Task: estimate the transition-state theory on rev-vdW-DF2//r2SCAN+rVV10 result for the reaction O-Mo(NtBu)2(NMe2)* + NH3 → O-Mo(NtBu)2(NH2)* + HNMe2 (co-reactant's ligand exchange; following O-H* + Mo(NtBu)2(NMe2)2 → O-Mo(NtBu)2(NMe2)* + HNMe2; the grafted Mo is bonded to one O of the surface) on α-cristobalite SiO2(101) terminated by 4.9 non-geminal single silanol groups per nm² (1.63 nm² supercell) (remark: r2SCAN+rVV10 missed its lab check on barriers; a higher saddle may lie on the way; a lower path may exist).
Answer: log10 r (r in s⁻¹ per free site), from the gas phase at 1 Torr and 100 °C -4.7, log10 r (r in s⁻¹ per free site), from the gas phase at 1 Torr and 200 °C -3.3, log10 r (r in s⁻¹ per free site), from the gas phase at 1 Torr and 300 °C -2.4, log10 r (r in s⁻¹ per free site), from the gas phase at 1 Torr and 400 °C -1.7, log10 k_ads→TS (k in s⁻¹) at 100 °C -2.0 and log10 k_ads→TS (k in s⁻¹) at 200 °C 0.9

Q: What does transition-state theory on r2SCAN+rVV10 give for the etch step (*Si)3Si(NH2) + HCl(g) → (*Si)2SiCl(NH2) + *SiH (HCl breaking the Si-Si back bond) on H-terminated Si(111) (one H per surface Si atom) (cell area 1.15 nm²) (remark: this method missed its lab check on barriers; a lower path may exist)?
A: The log₁₀ of the barrier-crossing rate (s⁻¹ per free site) from the gas phase at 25 °C and 1 Torr is -19.1, the log₁₀ of the barrier-crossing rate (s⁻¹ per free site) from the gas phase at 250 °C and 1 Torr is -9.9, the log₁₀ of the barrier-crossing rate (s⁻¹ per free site) from the gas phase at 600 °C and 1 Torr is -4.9, the log10 of the elementary-step rate constant in s⁻¹ from the adsorbed state at T = 25 °C is -14.3, the log10 of the elementary-step rate constant in s⁻¹ from the adsorbed state at T = 250 °C is -2.8 and the log10 of the elementary-step rate constant in s⁻¹ from the adsorbed state at T = 600 °C is 3.4.

Task: estimate the transition-state theory on HSE06-D3(BJ)//r2SCAN+rVV10 result for the reaction SiCl4(g) → SiCl3* + Cl* (dissociative adsorption; SiCl3 goes to the Ge atom and Cl to the Si atom) at neighbouring atoms of two dimers in one row (bare Si and bare Ge) on H-terminated Si(001)-(2×1) except at the reaction site (2.36 nm² supercell) (remark: r2SCAN+rVV10 missed its lab check on barriers).
Answer: log10 r (r in s⁻¹ per free site), from the gas phase at 1 Torr and 400 °C 2.2, log10 r (r in s⁻¹ per free site), from the gas phase at 1 Torr and 600 °C 2.2, log10 r (r in s⁻¹ per free site), from the gas phase at 1 Torr and 800 °C 2.2, log10 r (r in s⁻¹ per free site), from the gas phase at 1 Torr and 1000 °C 2.2, log10 k_ads→TS (k in s⁻¹) at 400 °C 9.7 and log10 k_ads→TS (k in s⁻¹) at 600 °C 10.2